Calculated properties

[DFT-HSE06] CsAgZrSe2S in P21/m: theoretical lowest direct bandgap = 1.74 eV, theoretical electronic band gap E_g with SOC included = 1.60 eV
[r2SCAN shifted to the HSE06 gap] tetragonal Cu4GeP8 in I4_1/a: n_⊥c (λ = 589 nm) = 4.48, refractive index at 589 nm for light polarized along c = 4.62
[r2SCAN shifted to the HSE06 gap] trigonal Ag2PdF6 in P-31m: theoretical offset of the absorption onset above the band gap = 0.04 eV, direct absorption edge (α = 10 μm⁻¹) = 2.33 eV, absorption coefficient at 589 nm from direct transitions = 0.00 per μm, ideal solar cell efficiency for a 0.5 μm thick absorber with direct absorption only = 15.9 %
[r2SCAN+rVV10] orthorhombic Hg2In2ClF in Pmc2_1: bare Drude plasma energy = 1.87 eV, minimum unscreened plasma energy over polarizations = 0.54 eV, energy of the lowest-lying plasmon = 9.35 eV, interband absorption onset energy = 0.52 eV, total solar absorptance of an opaque surface = 55 %, visible light transmittance of a 10 nm film = 27 %